Relaxed structures from a DFT study of NH3 adsorbed on Mo(110) precovered with 1.7 acac per nm²

They can include metastable forms and reference structures, such as a clean host or a free molecule. Learned potentials proposed many of the starting structures, and made any amorphous part.

A slab (C15H24Mo100NO6), relaxed in rev-vdW-DF2 with the first 50 atoms held:
146
Lattice="13.6343 0 0 -4.5448 12.8545 0 0 0 25" pbc="T T F"
Mo 0 0 6
Mo 2.727 0 6
Mo 5.454 0 6
Mo 8.181 0 6
Mo 10.907 0 6
Mo -0.909 2.571 6
Mo 1.818 2.571 6
Mo 4.545 2.571 6
Mo 7.272 2.571 6
Mo 9.998 2.571 6
Mo -1.818 5.142 6
Mo 0.909 5.142 6
Mo 3.636 5.142 6
Mo 6.363 5.142 6
Mo 9.089 5.142 6
Mo -2.727 7.713 6
Mo 0 7.713 6
Mo 2.727 7.713 6
Mo 5.454 7.713 6
Mo 8.181 7.713 6
Mo -3.636 10.284 6
Mo -0.909 10.284 6
Mo 1.818 10.284 6
Mo 4.545 10.284 6
Mo 7.272 10.284 6
Mo 0.909 1.286 8.226
Mo 3.636 1.286 8.226
Mo 6.363 1.286 8.226
Mo 9.089 1.286 8.226
Mo 11.816 1.286 8.226
Mo 0 3.856 8.226
Mo 2.727 3.856 8.226
Mo 5.454 3.856 8.226
Mo 8.181 3.856 8.226
Mo 10.907 3.856 8.226
Mo -0.909 6.427 8.226
Mo 1.818 6.427 8.226
Mo 4.545 6.427 8.226
Mo 7.272 6.427 8.226
Mo 9.999 6.427 8.226
Mo -1.818 8.998 8.226
Mo 0.909 8.998 8.226
Mo 3.636 8.998 8.226
Mo 6.363 8.998 8.226
Mo 9.089 8.998 8.226
Mo -2.727 11.569 8.226
Mo 0 11.569 8.226
Mo 2.727 11.569 8.226
Mo 5.454 11.569 8.226
Mo 8.181 11.569 8.226
Mo -0.001 0.014 10.416
Mo 5.45 0.013 10.435
Mo 8.197 -0.001 10.444
Mo 10.934 0.019 10.412
Mo -0.905 2.586 10.445
Mo 1.827 2.564 10.437
Mo 7.236 2.561 10.443
Mo -2.727 7.711 10.405
Mo 5.436 7.695 10.436
Mo 8.197 7.736 10.431
Mo 1.831 10.309 10.432
Mo 4.513 2.576 10.452
Mo 9.982 2.59 10.455
Mo 0.925 5.143 10.471
Mo 3.626 5.143 10.475
Mo 6.365 5.12 10.476
Mo 9.078 5.123 10.493
Mo 11.787 5.154 10.463
Mo -0.001 7.709 10.484
Mo 2.712 7.739 10.454
Mo -3.639 10.296 10.496
Mo -0.896 10.273 10.485
Mo 4.571 10.262 10.494
Mo 7.262 10.284 10.503
Mo -1.817 12.842 10.466
Mo 6.317 1.241 12.547
Mo -0.011 3.792 12.513
Mo 2.7 11.58 12.55
Mo 0.901 1.246 12.57
Mo 3.629 1.318 12.57
Mo 9.059 1.261 12.56
Mo 11.787 1.296 12.557
Mo 10.911 3.786 12.631
Mo -0.924 6.406 12.605
Mo 1.817 6.408 12.645
Mo 4.471 6.447 12.562
Mo 7.226 6.471 12.59
Mo 9.117 8.925 12.613
Mo -2.759 11.633 12.603
Mo 8.163 3.72 12.728
Mo 5.432 3.893 12.662
Mo 9.97 6.443 12.686
Mo -1.855 8.912 12.661
Mo 6.37 8.868 12.72
Mo 0.984 9.041 12.714
Mo 3.687 9.087 12.666
Mo -0.006 11.538 12.662
Mo 8.157 11.605 12.722
Mo 5.46 11.681 12.672
Mo 2.747 3.816 12.754
O -1.472 10.617 14.038
O 9.618 4.18 14.242
O 6.831 4.306 14.277
O 0.513 6.422 14.338
O 7.852 9.259 14.251
O 5.096 9.391 14.326
C -0.29 8.671 14.488
C 0.856 7.762 14.639
C -0.19 10.151 14.554
C 9.649 5.523 14.7
C 7.009 5.653 14.662
C 7.921 10.603 14.697
C 5.273 10.752 14.675
C 8.348 6.172 14.792
H -1.304 8.252 14.764
C 6.63 11.283 14.78
N 2.374 4.024 15.008
H 1.7 4.779 15.203
H 4.93 5.991 15.154
H 8.375 7.142 15.298
H 3.235 11.033 15.323
H 1.996 3.143 15.37
H 6.668 12.213 15.356
H 3.248 4.229 15.503
H 11.622 5.372 15.571
C 5.935 6.155 15.597
H 2.663 7.17 15.643
H 9.871 10.364 15.591
C 4.258 11.223 15.69
H 0.154 11.985 15.652
C 10.616 5.725 15.844
H 6.042 7.231 15.787
C 1.806 7.842 15.81
C 8.885 10.777 15.848
C 0.179 10.897 15.817
H 2.215 8.852 15.934
H 4.354 12.302 15.876
H 10.68 6.793 16.102
H 1.19 10.633 16.146
H 9.012 11.843 16.084
H 5.972 5.606 16.558
H -0.532 10.644 16.626
H 4.393 10.678 16.645
H 10.277 5.17 16.739
H 1.295 7.546 16.746
H 8.506 10.26 16.751

A slab (C15H24Mo100NO6), relaxed in rev-vdW-DF2 with the first 50 atoms held:
146
Lattice="13.6343 0 0 -4.5448 12.8545 0 0 0 25" pbc="T T F"
Mo 0 0 6
Mo 2.727 0 6
Mo 5.454 0 6
Mo 8.181 0 6
Mo 10.907 0 6
Mo -0.909 2.571 6
Mo 1.818 2.571 6
Mo 4.545 2.571 6
Mo 7.272 2.571 6
Mo 9.998 2.571 6
Mo -1.818 5.142 6
Mo 0.909 5.142 6
Mo 3.636 5.142 6
Mo 6.363 5.142 6
Mo 9.089 5.142 6
Mo -2.727 7.713 6
Mo 0 7.713 6
Mo 2.727 7.713 6
Mo 5.454 7.713 6
Mo 8.181 7.713 6
Mo -3.636 10.284 6
Mo -0.909 10.284 6
Mo 1.818 10.284 6
Mo 4.545 10.284 6
Mo 7.272 10.284 6
Mo 0.909 1.286 8.226
Mo 3.636 1.286 8.226
Mo 6.363 1.286 8.226
Mo 9.089 1.286 8.226
Mo 11.816 1.286 8.226
Mo 0 3.856 8.226
Mo 2.727 3.856 8.226
Mo 5.454 3.856 8.226
Mo 8.181 3.856 8.226
Mo 10.907 3.856 8.226
Mo -0.909 6.427 8.226
Mo 1.818 6.427 8.226
Mo 4.545 6.427 8.226
Mo 7.272 6.427 8.226
Mo 9.999 6.427 8.226
Mo -1.818 8.998 8.226
Mo 0.909 8.998 8.226
Mo 3.636 8.998 8.226
Mo 6.363 8.998 8.226
Mo 9.089 8.998 8.226
Mo -2.727 11.569 8.226
Mo 0 11.569 8.226
Mo 2.727 11.569 8.226
Mo 5.454 11.569 8.226
Mo 8.181 11.569 8.226
Mo -0.001 0.014 10.416
Mo 5.449 0.013 10.435
Mo 8.197 -0.001 10.443
Mo 10.934 0.019 10.412
Mo -0.905 2.587 10.446
Mo 1.827 2.564 10.437
Mo 7.236 2.561 10.443
Mo -2.727 7.712 10.404
Mo 5.435 7.695 10.436
Mo 8.197 7.736 10.431
Mo 1.831 10.309 10.431
Mo 4.512 2.576 10.452
Mo 9.982 2.59 10.455
Mo 0.925 5.143 10.471
Mo 3.626 5.142 10.475
Mo 6.365 5.12 10.476
Mo 9.079 5.123 10.493
Mo 11.787 5.154 10.462
Mo -0.002 7.709 10.484
Mo 2.712 7.739 10.455
Mo -3.639 10.296 10.497
Mo -0.896 10.274 10.485
Mo 4.571 10.262 10.493
Mo 7.262 10.284 10.504
Mo -1.817 12.842 10.466
Mo 6.316 1.241 12.547
Mo -0.012 3.792 12.512
Mo 2.699 11.58 12.549
Mo 0.9 1.247 12.57
Mo 3.628 1.318 12.571
Mo 9.059 1.26 12.559
Mo 11.785 1.296 12.557
Mo 10.909 3.785 12.633
Mo -0.924 6.406 12.605
Mo 1.817 6.408 12.643
Mo 4.47 6.445 12.563
Mo 7.227 6.471 12.588
Mo 9.115 8.925 12.615
Mo -2.76 11.634 12.603
Mo 8.162 3.719 12.727
Mo 5.43 3.894 12.663
Mo 9.972 6.442 12.683
Mo -1.857 8.913 12.661
Mo 6.37 8.868 12.72
Mo 0.983 9.042 12.713
Mo 3.687 9.086 12.666
Mo -0.006 11.539 12.663
Mo 8.155 11.605 12.723
Mo 5.459 11.68 12.671
Mo 2.747 3.815 12.756
O -1.478 10.616 14.039
O 9.617 4.172 14.244
O 6.833 4.31 14.276
O 0.511 6.424 14.336
O 7.85 9.257 14.254
O 5.094 9.386 14.327
C -0.292 8.672 14.488
C 0.854 7.763 14.638
C -0.196 10.152 14.554
C 9.653 5.519 14.696
C 7.013 5.656 14.66
C 7.917 10.603 14.697
C 5.269 10.748 14.673
C 8.354 6.172 14.787
H -1.306 8.252 14.766
C 6.625 11.281 14.78
N 2.357 4.027 15.005
H 1.677 4.777 15.197
H 4.936 5.993 15.159
H 8.383 7.143 15.294
H 3.228 11.027 15.313
H 1.981 3.143 15.363
H 6.662 12.21 15.357
H 3.225 4.236 15.509
H 11.622 5.353 15.57
C 5.942 6.159 15.597
H 2.663 7.171 15.639
H 9.866 10.357 15.591
C 4.25 11.219 15.684
H 0.148 11.984 15.653
C 10.62 5.72 15.84
H 6.048 7.237 15.783
C 1.805 7.84 15.809
C 8.882 10.778 15.847
C 0.17 10.896 15.818
H 2.212 8.85 15.94
H 4.344 12.297 15.871
H 10.696 6.789 16.09
H 9.016 11.845 16.077
H 1.18 10.628 16.15
H 5.985 5.615 16.56
H -0.543 10.644 16.625
H 4.381 10.673 16.639
H 10.273 5.176 16.738
H 1.295 7.539 16.744
H 8.5 10.268 16.753

A slab (C15H21Mo100O6), relaxed in rev-vdW-DF2 with the first 50 atoms held:
142
Lattice="13.6343 0 0 -4.5448 12.8545 0 0 0 25" pbc="T T F"
Mo 0 0 6
Mo 2.727 0 6
Mo 5.454 0 6
Mo 8.181 0 6
Mo 10.907 0 6
Mo -0.909 2.571 6
Mo 1.818 2.571 6
Mo 4.545 2.571 6
Mo 7.272 2.571 6
Mo 9.998 2.571 6
Mo -1.818 5.142 6
Mo 0.909 5.142 6
Mo 3.636 5.142 6
Mo 6.363 5.142 6
Mo 9.089 5.142 6
Mo -2.727 7.713 6
Mo 0 7.713 6
Mo 2.727 7.713 6
Mo 5.454 7.713 6
Mo 8.181 7.713 6
Mo -3.636 10.284 6
Mo -0.909 10.284 6
Mo 1.818 10.284 6
Mo 4.545 10.284 6
Mo 7.272 10.284 6
Mo 0.909 1.286 8.226
Mo 3.636 1.286 8.226
Mo 6.363 1.286 8.226
Mo 9.089 1.286 8.226
Mo 11.816 1.286 8.226
Mo 0 3.856 8.226
Mo 2.727 3.856 8.226
Mo 5.454 3.856 8.226
Mo 8.181 3.856 8.226
Mo 10.907 3.856 8.226
Mo -0.909 6.427 8.226
Mo 1.818 6.427 8.226
Mo 4.545 6.427 8.226
Mo 7.272 6.427 8.226
Mo 9.999 6.427 8.226
Mo -1.818 8.998 8.226
Mo 0.909 8.998 8.226
Mo 3.636 8.998 8.226
Mo 6.363 8.998 8.226
Mo 9.089 8.998 8.226
Mo -2.727 11.569 8.226
Mo 0 11.569 8.226
Mo 2.727 11.569 8.226
Mo 5.454 11.569 8.226
Mo 8.181 11.569 8.226
Mo -0.005 0.013 10.416
Mo 5.452 0.012 10.434
Mo 10.936 0.019 10.411
Mo -0.9 2.587 10.449
Mo 1.82 2.567 10.441
Mo 4.528 2.567 10.444
Mo 7.239 2.563 10.444
Mo 5.436 7.698 10.438
Mo 8.194 7.735 10.433
Mo 10.904 7.713 10.403
Mo 1.834 10.305 10.43
Mo 3.653 12.851 10.443
Mo 9.985 2.588 10.452
Mo 3.623 5.146 10.468
Mo 6.363 5.12 10.479
Mo 9.073 5.125 10.491
Mo 11.786 5.149 10.462
Mo 0.906 5.151 10.47
Mo -0.001 7.712 10.49
Mo 2.706 7.731 10.462
Mo -3.64 10.298 10.495
Mo -0.896 10.276 10.483
Mo 4.569 10.259 10.493
Mo 7.262 10.283 10.504
Mo -1.817 12.845 10.468
Mo 6.322 1.248 12.548
Mo 2.702 11.577 12.547
Mo 0.911 1.263 12.576
Mo 3.646 1.325 12.578
Mo 9.06 1.262 12.554
Mo 11.795 1.297 12.554
Mo 0.01 3.807 12.554
Mo 2.729 3.832 12.591
Mo 10.916 3.79 12.621
Mo -0.938 6.411 12.605
Mo 4.46 6.435 12.563
Mo 7.221 6.474 12.601
Mo 9.113 8.927 12.615
Mo -2.768 11.643 12.601
Mo 8.177 3.723 12.726
Mo 5.442 3.889 12.673
Mo 1.793 6.379 12.698
Mo 9.967 6.447 12.681
Mo -1.857 8.922 12.658
Mo 6.369 8.866 12.725
Mo 0.983 9.043 12.713
Mo 3.683 9.077 12.67
Mo -0.006 11.541 12.653
Mo 8.154 11.602 12.719
Mo 5.461 11.681 12.668
O -1.471 10.644 14.032
O 9.627 4.196 14.232
O 6.845 4.324 14.265
O 0.439 6.445 14.332
O 7.85 9.276 14.25
O 5.092 9.395 14.325
C -0.305 8.698 14.482
C -0.196 10.172 14.554
C 9.658 5.537 14.699
C 7.019 5.661 14.678
C 0.813 7.763 14.651
H -1.331 8.286 14.736
C 7.912 10.619 14.703
C 5.265 10.757 14.673
C 8.356 6.183 14.799
C 6.619 11.291 14.786
H 4.939 5.929 15.206
H 8.383 7.15 15.31
H 3.218 11.034 15.3
H 6.653 12.222 15.361
H 11.633 5.375 15.567
C 5.944 6.142 15.621
H 9.866 10.383 15.588
H 0.196 12.002 15.645
H 2.56 7.069 15.688
C 4.238 11.231 15.675
C 10.629 5.733 15.84
H 6.023 7.224 15.794
C 1.76 7.811 15.826
C 8.88 10.797 15.848
C 0.184 10.915 15.814
H 2.233 8.796 15.926
H 4.327 12.31 15.857
H 10.699 6.8 16.1
H 9.008 11.864 16.081
H 1.183 10.614 16.153
H 6.018 5.611 16.589
H -0.54 10.688 16.618
H 4.364 10.691 16.634
H 10.288 5.18 16.735
H 1.222 7.575 16.763
H 8.506 10.283 16.755
